the third intermediate in the aqueous cleavage of the Si-O bond of Si(OH)3-OAl(OH)3⁻ (a cluster model of a silicate of Al) by HF with H3O⁺ (3 further explicit waters, etchant at 1 mol/L, its parts already together, associative path; at this point: adduct) was studied in ωB97M-V/SMD//B3LYP-D4, where its bond order (Wiberg) of the Si–O linkage to the departing fragment equals 0.45, its IAO partial charge of the central Si equals 1.94 e, its IAO charge q(O) of the leaving atom equals -0.88 e and its Wiberg bond index of the newly formed Si–F bond equals 0.51.

A C atom (in C6H18N3Ti; bonded to 3 H and N; one of 6 alike) of the adsorbed product of the step O-H* + Ti(NMe2)4 → O-Ti(NMe2)3* + HNMe2 on amorphous InGaZnO4 with 6.9 OH groups/nm² (surface coverage 0.86 nm⁻²) was studied in r2SCAN on r2SCAN+rVV10 geometries (remark: one small patch, and a learned potential made the glass; the surface is metastable, as it has a lower form; the product may have lower forms), where its net Bader charge of the carbon atom in the ground state equals 0.38 e, its Bader charge on C in the core-hole state, including the charge of the hole equals -0.75 e, its adsorbate Bader electron gain in the core-hole state (overstates charge transfer) equals 0.15 and its initial-state ΔBE(C 1s) range across like atoms (max − min) equals 0.48 eV.

The reaction Si2H6(g) → Si2H5* + H* (dissociative adsorption) at the two atoms of one dimer (bare Si and bare Si) on clean Si(001)-2×1, with one Sb atom just under the site (2.36 nm² cell) was studied in transition-state theory on rev-vdW-DF2//r2SCAN+rVV10 (remark: r2SCAN+rVV10 missed its lab check on barriers; its electronic state is in doubt), where its base-10 logarithm of the per-site rate (s⁻¹, per free site) of barrier crossing from the gas at 1 Torr and 400 °C equals 2.3, its base-10 logarithm of the per-site rate (s⁻¹, per free site) of barrier crossing from the gas at 1 Torr and 600 °C equals 2.1, its base-10 logarithm of the per-site rate (s⁻¹, per free site) of barrier crossing from the gas at 1 Torr and 800 °C equals 2.1, its base-10 logarithm of the per-site rate (s⁻¹, per free site) of barrier crossing from the gas at 1 Torr and 1000 °C equals 2.1, its lg(k/s⁻¹), adsorbed state → TS, at 400 °C equals 9.2 and its lg(k/s⁻¹), adsorbed state → TS, at 600 °C equals 9.8.

Cu segregated at the Σ9 (114)[1-10] symmetric tilt grain boundary in fcc Rh (substituting for Rh on the boundary plane, one solute atom per 1.23 nm²) was studied in r²SCAN (remark: this method missed its lab check), where its impurity segregation energy with respect to the substitutional position in bulk Rh (negative = attractive) equals -0.23 eV.

An O atom (bonded to 3 Ga; 3.75 Å from the defect) at an O vacancy holding two H (charge 0; as two H on metals; the missing O was bonded to 3 Ga; nearest metals Ga at 1.6 Å, Ga at 1.8 Å, Ga at 2.7 Å, Ga at 2.8 Å and Ga at 3.4 Å) in Ga2O3 (amorphous) was studied in LAK on r2SCAN geometries (remark: such values missed their lab check; a learned potential made the glass), where its ¹⁷O quadrupolar coupling constant C_Q equals 5.70 MHz.

Within rev-vdW-DF2//r2SCAN+rVV10, the etch step (*O)3SiF + MeOH(g) → (*O)2SiF(OCH3) + *OH (MeOH breaking the Si-O back bond) on hydroxylated (101) face of α-cristobalite (SiO2) bearing 4.9 Q³ silanols per nm² (cell area 1.63 nm²) (remark: r2SCAN+rVV10 missed its lab check on barriers; a higher saddle may lie on the way) is found to have an activation energy from the adsorbed state of 1.52 eV, a relative TS energy (separated reactants = 0) of 0.80 eV and a backward barrier of 0.33 eV.

Within r²SCAN, decohesion between adjacent (100) planes in cubic NaCl (sodium chloride) (Fm-3m) (cleavage across an interplanar gap of 2.80 Å, exposing Na and Cl atoms on each side) is found to have a dangling-bond density of the as-cut surface of 12.8 per nm² and a longitudinal elastic constant normal to the plane of 60 GPa.

Within rev-vdW-DF2, an ordered monolayer of the silanetriol C18H40O3Si (O-H* + R-Si(OH)3 → O-Si(OH)2R* + H2O, R = octadecyl) on α-Al2O3(0001) (hydroxylated, 15.3 μ-OH/nm²) (3.41 molecules/nm², 2 per cell) (remark: the silanes aren't cross-linked) is found to have a number of gauche dihedrals in the tail chains of 0 per cell, an average number of bonds to the surface of 1 per molecule and a mean bond length between adsorbate Si and surface O of 1.66 Å.

Within r2SCAN + spin-orbit coupling, orthorhombic CuGeTi (Pnma) (structure optimized with r2SCAN, axes chosen so that c > a > b) is found to have a ρ₀λ product along a (constant mean free path approximation) of 13.6 ×10⁻¹⁶ Ω m², a ρ₀λ product along b (constant mean free path approximation) of 25.6 ×10⁻¹⁶ Ω m², a ρ₀λ product along c (constant mean free path approximation) of 24.5 ×10⁻¹⁶ Ω m² and a ρλ product (constant mean free path, from the direction-averaged conductivity) of 19.5 ×10⁻¹⁶ Ω m².

Within scalar-relativistic r2SCAN, the zinc–bromine neutral-atom pair in isolation (lowest unrestricted SCF solution located) is found to have a S² expectation value at an internuclear distance of 0.6 Å of 0.75, a S² expectation value at an internuclear distance of 0.7 Å of 0.76, a S² expectation value at an internuclear distance of 0.8 Å of 0.75, a S² expectation value at an internuclear distance of 0.9 Å of 0.75, a S² expectation value at an internuclear distance of 1 Å of 0.75 and a S² expectation value at an internuclear distance of 1.1 Å of 0.75.

Within LAK on r2SCAN geometries, an O atom (neighbours Zn at 1.94 Å (which has 3 O), Zn at 1.97 Å (4 O), Zn at 2.05 Å (4 O), Zn at 2.14 Å (4 O); 2.52 Å from the defect) at interstitial H (charge 0; as H on metal; nearest metals Zn at 1.7 Å, Zn at 1.7 Å, Zn at 2.4 Å, Ga at 3.0 Å and Ga at 3.3 Å) in amorphous gallium zinc oxide with an atomic Ga:Zn ratio of 1:5 (remark: a learned potential made the glass; this form is never the stable one in HSE06) is found to have an A_iso(¹⁷O) of -39.9 MHz, a principal ¹⁷O hyperfine coupling constant of smallest magnitude of -14.3 MHz, a principal ¹⁷O HFCC (middle in magnitude) of -15.2 MHz and a largest-magnitude ¹⁷O A-tensor principal component of -90.3 MHz.

A Zr atom (in C8H26N4Zr; bonded to 4 N, and to 3 O of the surface) of reacted Zr(NMe2)4 (turned into C8H26N4Zr (with H2 from the slab, on O)) on OH-covered 4H-SiC (0001) face (one OH per topmost silicon atom) (surface coverage 1.02 nm⁻²) was studied in HSE06 ΔSCF on r2SCAN+rVV10 geometries (remark: not checked against measurements; an idealized termination; other products may be lower; less sure for a transition metal in a compound), where its core-level Zr 3d5/2 binding-energy shift (relative to Zr bonded to 4 N in gaseous Zr(NMe2)4) equals 0.99 eV.

Within r²SCAN, monoclinic C7Lu4 (P21/c) (DFT-r2SCAN optimised structure, a0 < c0 < b0) (remark: its Fermi surface is small, so slight doping could change this greatly; it has a gap, or nearly one, in some functional, so may be no metal) is found to have a ρλ product (constant mean free path, from the direction-averaged conductivity) of 307 ×10⁻¹⁶ Ω m².

Within TASK on r2SCAN geometries, GaAs (F-43m) with Bi on 1.56% of the As sites (3.4×10²⁰ cm⁻³) (periodic array of neutral dopants, at the undoped r2SCAN lattice, no spin-orbit coupling) (remark: the same calculation in HSE06 missed its lab check) is found to have a theoretical change in the gap between the host-like VBM and CBM on doping of -0.051 eV.

An O atom (neighbours Ga at 1.87 Å (which has 3 O), Zn at 2.02 Å (4 O), Zn at 2.03 Å (4 O), In at 2.16 Å (5 O); 2.84 Å from the defect) at an O vacancy holding one H (charge 0; as H on metal; the missing O was bonded to 1 Ga and 2 Zn; nearest metals Ga at 1.8 Å, Zn at 1.9 Å, Zn at 2.1 Å, Zn at 3.2 Å and Zn at 3.2 Å) in a-InGaZnO (In:Ga:Zn = 1:1:4) was studied in r²SCAN (remark: a learned potential made the glass; this form is never the stable one in HSE06), where its s-like net spin within the atom's PAW radius equals 0.004 electrons and its p contribution to the atom's net spin in its projector augmented-wave (PAW) sphere equals 0.039 electrons.

Within transition-state theory on r2SCAN+rVV10, the reaction Ge-H* + BuSH → Ge-SBu* + H2 (BuSH = butanethiol) on Ge(100)-2×1:H, with a single H on every dimer atom (1.28 nm² periodic slab, gas held at 10 Pa) (remark: this method missed its lab check on sticking probabilities) is found to have a log10 of the net rate per site in s⁻¹ at 150 °C, for this reaction in the absence of competing ones of -15.3, a log10 of the net rate per site in s⁻¹ at 250 °C, for this reaction in the absence of competing ones of -12.4, a log10 of the net rate per site in s⁻¹ at 350 °C, for this reaction in the absence of competing ones of -10.5 and a log10 of the net rate per site in s⁻¹ at 450 °C, for this reaction in the absence of competing ones of -9.0.

Within HSE06 on r2SCAN geometries, an O atom (bonded to 4 In at 2.08 to 2.28 Å) in amorphous indium zinc oxide with an atomic In:Zn ratio of 1:1 (quenched sample no. 3, free of defects) (remark: such values missed their lab check; a learned potential made the glass) is found to have a ¹⁷O quadrupolar coupling constant C_Q of 2.49 MHz.

Within GGA-PBEsol, Si-doped t-HfO2 (P42/nmc, 6.25% Si on cation sites) (polar-phase (111) in-plane lattice, ε∥ = +1%, this phase in its lowest-energy epitaxial orientation, single quasirandom Hf30Si2O64 supercell) (remark: not checked against measurements; the tetragonal cell is distorted, and is tetragonal only on average) is found to have an average ion-clamped dielectric constant ε∞ of 5.01.

Mg-doped wurtzite ZnO with Mg on 66.7% of cation sites ((0001) film, +2% epitaxial strain, one Mg32Zn16O48 SQS supercell) was studied in r²SCAN (remark: not checked against measurements), where its c-axis longitudinal acoustic velocity with piezoelectric stiffening equals 6.73 km s⁻¹.

the F⁻ + CFCCF⁺ ion-pair channel of gas-phase C3F3 under electron impact (parent molecule: trifluoropropargyl radical) was studied in CCSD(T)//ωB97X-D3(BJ) (remark: not checked against measurements), where its thermodynamic energy threshold E_thr at 0 K equals 10.28 eV.

Within PBEsol with a finer k-mesh on r2SCAN+rVV10 geometries, the short-circuited MoN/wz-AlN/MoN heterostructure (N-terminated electrodes, all layers (0001)-oriented) (8 cation layers thick, NiAs-type MoN strained to match the film, abrupt interfaces, single domain) (remark: the same calculation in HSE06 missed its lab check; an electrode reconstructed) is found to have an electron Schottky barrier height with polarization pointing away from the interface of 2.63 eV, an electron Schottky barrier height with polarization pointing toward the interface of 3.34 eV, a p-type Schottky barrier with polarisation pointing away from the interface of 1.61 eV and a hole injection barrier at the electrode to which the polarization points of 0.90 eV.

F on O's site in amorphous In-Ga-Zn oxide (In:Ga:Zn = 4:2:3) (mean over sites) was studied in HSE (remark: a learned potential made the glass; not checked against measurements; some of its traps are shallow in r2SCAN, and may ionise in a larger cell), where its charge-state transition level (+/-) under the CBM equals -0.77 eV.

Within rev-vdW-DF2, the sublimation Sn(Me)3(OH)(s) → Sn(Me)3(OH)(g) (chain structure, space group P21, an ordered model of a disordered crystal) (remark: this method missed its lab check on differences between like compounds; this functional's sublimation energies depend on the pseudopotentials) is found to have a static energy of sublimation ΔE_sub, phonons and molecular vibrations excluded of 93.4 kJ mol⁻¹ and a ΔH_subl at T = 298 K of 85.6 kJ mol⁻¹.

tetragonal WSi2 (tungsten disilicide) (I4/mmm) (C11b-type, sheared along [100] on the (011) plane, remaining stresses relaxed to zero) was studied in r²SCAN, where its true shear stress at a shear strain of 1.4% equals 3.07 GPa, its true shear stress at a shear strain of 3.5% equals 7.59 GPa, its true shear stress at a shear strain of 7% equals 14.8 GPa, its true shear stress at a shear strain of 10.5% equals 21.2 GPa and its true shear stress at a shear strain of 14% equals 26.3 GPa.

Within r2SCAN+rVV10, bis(dimethylamino)dimethylsilane adsorbed on clean Cu(111) (surface cell area 0.88 nm²) is found to have a closest N···Cu contact, N of the molecule to Cu of the surface of 2.35 Å, a largest Si-N bond stretch on adsorption of 3 % and a Bader charge of the adsorbate of 0.01 e.

the reaction Ru(PhEt)(chd)(g) + 5 CH3CH2OH(g) → Ru(s) + 5 CH3CHO(g) + 7 C2H4(g) (PhEt: ethylbenzene, chd: 1,3-cyclohexadiene) was studied in rev-vdW-DF2 (remark: this method missed its lab check, putting depositions too far uphill), where its reaction energy without zero-point or thermal corrections equals 6.04 eV, its ΔG_rxn (200 °C, each gas at 1 bar) equals 0.12 eV, its ΔG_rxn (300 °C, each gas at 1 bar) equals -0.94 eV and its ΔG_rxn (400 °C, each gas at 1 bar) equals -1.99 eV.

lone Ru atom on a substrate-free pristine 1H-WS2 single layer was studied in HSE06+rVV10 on r2SCAN+rVV10 geometries (remark: not checked against measurements; assumes that the spin changes freely), where its through-sheet diffusion barrier from where the atom lands equals 4.00 eV.

Within r²SCAN, polar orthorhombic (Pca21) ZrO2 with Ca on 3.12% of the cation sites and compensating vacancies on 1.56% of the O sites ((001) film at +2% biaxial strain, one quasi-random Zr31CaO63 cell, single domain, axis 1 the long one and 3 along the polarization as counted from fluorite) (remark: not checked against measurements) is found to have an effective piezoelectric coefficient d33,f of a clamped film along the film normal of -5.90 pm/V.

Within CCSD(T)//ωB97X-D3(BJ), TaF5 + SiH2 → Ta(SiH2F)F4 (insertion, gas phase) (remark: the same calculation in ωB97M-V missed its lab check on transition metals' reaction enthalpies) is found to have a ΔH of reaction at 298 K of -166.3 kJ mol⁻¹.

layered hexagonal (held flat) Zn0.67Mg0.33O with Ti on 2.08% of the cation sites and compensating vacancies on 2.08% of the cation sites (stress-free, one quasi-random Zn30Mg16TiO48 cell) was studied in HSE06 on r2SCAN+rVV10 geometries (remark: not checked against measurements), where its ΔE vs. wurtzite (B4) equals 42.1 meV per formula unit.

Within RPBE on r2SCAN+rVV10 geometries, a short-circuited SrRuO3/BaTiO3/SrRuO3 (001) capacitor with a tetragonal P4mm film and SrO-terminated electrodes (21 cation-containing layers, TiO2 facing the electrodes, cubic SrRuO3 perovskite strained into registry with the film, atomically abrupt, monodomain) (remark: the same calculation in r2SCAN+rVV10 missed its lab check; a band edge may be pinned at the Fermi level; includes any change in the interface's bonding) is found to have a change in electron Schottky barrier height on polarization reversal (P away from minus toward the electrode) of 0.79 eV.

Within r2SCAN + one-dimensional multiphonon theory with HSE06 coupling, the Sn-Si pair (Sn_Si–Si_i) in Si (silicon) (μ_tot(q = +1) = 1 μB, μ_tot(q = 0) = 0 μB, q = +1 in a metastable atomic configuration) (remark: one charge is never the lowest (negative U); it has rearranged away from the named sites; the pair isn't bound at some charges; one vibration describes it poorly; such values missed their lab check badly, and real capture can be far faster) is found to have a hole-capture cross section of the 0 charge state at room temperature, direct multiphonon process of 4.7e-14 cm².